Q: What does PBEsol give for TiIrRhIn (I-4m2) ((001) in-plane biaxial strain of +1%)?
A: The frequency of the lowest Γ-point optical mode (negative values denote imaginary frequencies) is 136.8 cm-1.

Task: estimate the MVS result for PbGe9 (R3m).
Answer: density of states within about 0.2 eV of the Fermi energy 0.030 states/eV per atom